Calculated properties

Crystal  Space group  Case  Functional  Remark  Result  experimental value
ordered MoSe0.5Te1.5  Imm2, #44  -  rev-vdW-DF2  -  average volume per atom 24.5 Å³ per atom  -
Ru3Co2Al5  P2/m  -  revPBE  -  average DOS within approximately ±0.2 eV of the Fermi level 0.655 states/eV per atom  -
Ni3 Pt1  Pmmm, #47  -  DFT (LDA)  -  magnetic moment 0.54 μB/atom  Ni0.75Pt0.25 (alloy): saturation moment per atom = 0.44 μB
LiFe6Ge3Si  R3m  -2.4% uniaxial strain along [0001]  DFT-PBEsol  -  magnetic moment 0.92 μB/atom  -
ordered As2Se1.5S1.5  -  sheet, +4% uniaxial strain along a shortest lattice vector  DFT-PBE  -  harmonic mean of the directional hole effective masses 0.680 m₀  -
Ga5 In1 N6  P3m1, #156  -1% biaxial strain in the (0001) plane  DFT-PBE  -  electron band mass 0.12 m₀  -
magnesium germanium diarsenide (MgGeAs2)  Pna2_1, #33  -  DFT-PBE  without LO-TO splitting  top zone-centre optical mode 281 cm⁻¹  -
Al2 As1 Ga2 N2 P1  P2, #3  +1.5% biaxial strain in the (001) plane, other dimensions held  DFT-PBE  -  E_strain 5.111 meV per atom; mean biaxial stress (tension positive) 3.288 GPa  -
ordered CdSe0.5Te0.5  P3m1, #156  +1.5% biaxial strain in the (0001) plane  HSE06@PBE  -  theoretical band gap 0.87 eV  -
Ge1 Pd1 Pt5 Si5  Pm, #6  -  DFT-PBEsol  -  average DOS within approximately ±0.4 eV of the Fermi level 0.203 states/eV per atom  -
Fe1 Pd3  Pm-3m, #221  on the lattice of Ni3Fe  MACE-MPA-0 (machine-learned potential)  -  G_H 190.8 GPa; VRH Young's modulus 518.2 GPa; elastic tensor component C11 776.2 GPa; elastic tensor component C12 525.2 GPa; elastic tensor component C44 252.6 GPa; ν_H 0.358  -
Se2 Sr1  I4/mcm, #140  on the lattice of SrS2  SevenNet-0 (machine-learned potential)  -  elastic tensor component C11 88.47 GPa; elastic tensor component C12 75.59 GPa; elastic tensor component C13 49.17 GPa; elastic tensor component C33 78.62 GPa; elastic tensor component C44 -8.28 GPa  -
YInSc5N7  Cm  +2% biaxial strain in the (001) plane  DFT-PBEsol  -  E_strain 11.44 meV per atom; mean biaxial stress (tension positive) 7.600 GPa  -
ordered Ta0.5Nb0.5P  P-6m2, #187  -  DFT-PBEsol  -  Debye temperature from elastic wave velocities 364.1 K  -
ZrMnSn2  Pmm2  spins alternating (010) planes  DFT-PBEsol  -  theoretical band gap 0.00 eV  -
Cr2 Fe1 Te4  Fd-3m, #227  -  DFT-r2SCAN  -  ρ_calc 6.087 g/cm³; mean nearest-neighbor separation 2.655 Å; a 11.35 Å; average nearest-neighbor distance at the 4-coordinate Te site 2.716 Å  -
Au1 Pd1 Sn8  C222, #21  -  PET-OMat-S (machine-learned potential)  -  average volume per atom 25.7 Å³ per atom  -
Ag1 Mo3  P2/m, #10  -  DFT-r2SCAN  -  a 2.657 Å; b-axis length 4.478 Å; cell length c 5.508 Å; ρ_calc 10.27 g/cm³; mean nearest-neighbor separation 2.657 Å; ∠(a, c) of the conventional cell 102.4 deg  -
manganese aluminum oxide spinel  -  -  DFT-HSE06  -  magnetic moment 0.00 μB/atom  -
Li4TiO4  Cmcm  +0.5% uniaxial strain along [001]  DFT-PBE  doubtful: the k-points may have missed a band edge, or a crossing of bands  electron band mass 5.40 m₀  -
Ag6 In1 Sn1  P4/mmm, #123  -  LDA (VWN)  -  theoretical band gap 0.00 eV  -
La1 Ru3 Si2  P6/mmm, #191  -  DFT-PBEsol  -  average DOS within approximately ±0.2 eV of the Fermi level 0.894 states/eV per atom  -
Ba8Sb2AsP  Amm2  -  MACE-MPA-0 (machine-learned potential)  without LO-TO splitting  top zone-centre optical mode 133 cm⁻¹  -
yttrium orthotantalate (YTaO4)  P-4m2, #115  -  GW (G0W0 from PBE)  -  theoretical band gap 3.84 eV  YTaO4 (phase not stated): optical gap = 5.0 eV (luminescence excitation spectrum)
antimony tritelluride (Sb2Te3)  R-3m, #166  -3% biaxial strain in the (0001) plane  PBE+D3(BJ)  -  lowest zone-center optical phonon frequency (negative if imaginary) 51.56 cm⁻¹  -
Bi1 Fe2 O6 Ti1  R3, #146  -  MACE-MPA-0 (machine-learned potential)  not the ground state  average volume per atom 12.2 Å³ per atom  -
C2 Ta1 Ti1  R-3m, #166  +1% biaxial strain in the (0001) plane  DFT-PBEsol  -  a 3.128 Å; cell length c 15.02 Å; ρ_calc 9.897 g/cm³; mean nearest-neighbor separation 2.192 Å; minimum distance from Ti to its nearest neighbors 2.186 Å; longest Ti bond length in the first coordination shell 2.186 Å  -
Ge2 Si1  C2/m, #12  -  B3PW91  -  theoretical direct gap E_g,dir 2.124 eV  -
Mo1 N3 Ta1 W1  R3, #146  +0.75% biaxial strain in the (0001) plane  PET-MAD-S 1.6 (machine-learned potential)  without LO-TO splitting  top zone-centre optical mode 500 cm⁻¹  -
CoAgCu  P3m1  -4.5% biaxial strain in the (0001) plane  DFT-PBEsol  doubtful  mean biaxial stress (tension positive) -21.20 GPa  -
palladium monosilicide (PdSi)  Cmmm, #65  on the lattice of TiSi  DFT (LDA)  -  mean nearest-neighbor separation 2.598 Å; average nearest-neighbor distance at the 12-coordinate Pd site 2.701 Å  -
O6 Sc2 Sn1 Sr1  R32, #155  -  DFT-PBE  -  E_f -2.69 eV/atom  -